First-principles data

| Formula | Case | Theory | Remark | Log10 of the net rate per site in s⁻¹, ignoring competing reactions (150 °C) | Log10 of the net rate per site in s⁻¹, ignoring competing reactions (250 °C) | Log10 of the net rate per site in s⁻¹, ignoring competing reactions (350 °C) | Log10 of the net rate per site in s⁻¹, ignoring competing reactions (450 °C) |
|---|---|---|---|---|---|---|---|
| (-111) facet of monoclinic HfO2 bearing 2.3 terminal and 2.3 bridging hydroxyl (OH) groups per square nanometer | reaction MoF6 → MoF5* + F*, 1.31 nm² cell, gas at 10 Pa | transition-state theory on rev-vdW-DF2//r²SCAN+rVV10 | this method missed its lab check on sticking probabilities; a higher saddle may lie on the way; an unconfirmed saddle; from a constrained structure, not a true saddle; includes a rearrangement of the surface; other bonds change too; the adsorbed and transition states count from slightly different forms of the surface; the adsorbed molecule has a nearly broken bond; the product can fall back, so it assumes a further step that takes 1 s | 0.0 | 0.5 | 0.7 | -0.3 |